Hf2TcPd (Fm-3m); r2SCAN+rVV10; density: 13.42 g/cm³; energy above competing phases: 68 meV/atom; cohesive energy: 6.75 eV/atom; states at Fermi level: 0.70 per eV per atom
Fe2Ga3Mn4 (I4/mmm, tetragonal); r²SCAN; density: 7.36 g/cm³; energy above competing phases: 67 meV/atom; cohesive energy: 3.53 eV/atom; states at Fermi level: 0.52 per eV per atom
Sr7MnRh8Te8O48 (C2); r²SCAN; density: 5.50 g/cm³; energy above competing phases: 45 meV/atom; cohesive energy: 4.53 eV/atom
Co3MnScZr (R3m, rhombohedral); r²SCAN; density: 7.15 g/cm³; energy above competing phases: 43 meV/atom; cohesive energy: 4.78 eV/atom; states at Fermi level: 0.68 per eV per atom
Cu4HgS8Si2Zn (P-42m, tetragonal); r²SCAN; density: 4.66 g/cm³; cohesive energy: 3.73 eV/atom
AuSb31Sc32 (Im-3m, cubic); r²SCAN; density: 5.97 g/cm³; energy above competing phases: 439 meV/atom; cohesive energy: 3.97 eV/atom; states at Fermi level: 1.06 per eV per atom
Au3Ga2Y (C2/m, monoclinic); r²SCAN; density: 11.99 g/cm³; energy above competing phases: 7 meV/atom; cohesive energy: 3.91 eV/atom; states at Fermi level: 0.29 per eV per atom
Al2GeLa2 (Cmcm, orthorhombic); r2SCAN+rVV10; density: 5.24 g/cm³; energy above competing phases: 5 meV/atom; cohesive energy: 4.73 eV/atom; states at Fermi level: 0.40 per eV per atom